First-principles data

* baddeleyite-type hafnium oxide, strontium-lutetium pair (Sr_Hf–Lu_Hf): HSE (remark: the host may rearrange around Lu_Hf–Sr_Hf(-1); the host may rearrange around Sr_Hf(0)) binding energy (positive means attraction) for Lu_Hf¹⁻ + Sr_Hf⁰ → (Lu_Hf–Sr_Hf)¹⁻ 0.57 eV
* monoclinic ZrO2 (space group P21/c), Ti on Zr's site next to interstitial O: HSE binding energy (positive means attraction) for EF = Ev + Eg/2 0.28 eV, binding energy (positive means attraction) for neutral pair from neutral constituents 0.04 eV